wurtzite GaN (P63mc), As on N's site next to As on N's site, charge +1, spin 1/2, about Cs symmetry, nucleus: Ga with 2 N at 1.87 Å and 2 As at 2.29 Å, 2.29 Å from the atom with the most spin by DD-PBE0 on HSE06 geometries (remark: the isotropic part lacks core polarization) → ⁶⁹Ga isotropic hyperfine coupling -44.1 MHz, Ga-69 dipolar hyperfine constant A$_{dip}$ (A∥ = A$_{iso}$ + 2A_dip) 28.1 MHz
zinc-blende GaP (#216), P-on-Ga antisite defect, charge +1, spin 1/2, about C3v symmetry, nucleus: Ga with 4 P at 2.35 to 2.43 Å, 4.57 Å from the atom with the most spin, mean of 6 alike by DD-PBE0 on HSE06 geometries (remark: the isotropic part lacks core polarization) → ⁶⁹Ga isotropic hyperfine coupling -4.48 MHz, Ga-69 dipolar hyperfine constant A$_{dip}$ (A∥ = A$_{iso}$ + 2A_dip) -0.47 MHz
beta-Ga$_{2}$O$_{3}$, defect pair of a missing Ga atom and O-site S, charge 0, spin 1/2, on the Ga site with 4 O at a mean 1.84 Å and the O site with 3 Ga at a mean 1.87 Å, about C1 symmetry, nucleus: Ga with 3 O at 1.83 to 1.87 Å and 1 S at 2.30 Å, 2.3 Å from the atom with the most spin by r2SCAN on HSE06 geometries (remark: a lower, rearranged state exists; the isotropic part lacks core polarization; in a test radical the isotropic part was over 25% off the all-electron value) → ⁶⁹Ga isotropic hyperfine coupling -86.0 MHz, Ga-69 dipolar hyperfine constant A$_{dip}$ (A∥ = A$_{iso}$ + 2A_dip) 3.47 MHz
cubic GaAs, defect pair of As-site Se and As-site N, charge 0, spin 1/2, about Cs symmetry, nucleus: Ga with 1 N at 2.07 Å and 3 As at 2.49 to 2.50 Å, 3.29 Å from the atom with the most spin by HSE06 (remark: this charge is never the stable one; the cell is far too small for this state; rough, as it's sensitive to the k-mesh; the isotropic part lacks core polarization) → ⁶⁹Ga isotropic hyperfine coupling 157 MHz, Ga-69 dipolar hyperfine constant A$_{dip}$ (A∥ = A$_{iso}$ + 2A_dip) 5.00 MHz